Simulation summary

rhombohedral KNbO₃ [R3m], uniaxial [0001] strain of +2%, laterally clamped by GW (G0W0 from PBE) => calculated smallest valence-to-conduction band gap at the same k-point 5.016 eV
Cs₂Fe₄Zn₂O₇ [P4₂/mnm] by PBE+U => formation energy from the elements -1.50 eV per atom
Ni₃AgIn₆ [P3m1], under biaxial strain of -3.6% in the (11-20) plane by PET-MAD-S 1.6 (machine-learned potential) => cell volume per atom 17.9 Å3/atom
Ta₂O₅ [Cmmm], -1.5% strain applied along the [001] axis by DFT (PBE) => distance from oxygen to the furthest atom in its first coordination sphere 2.231 Å, average transverse strain 0.111 %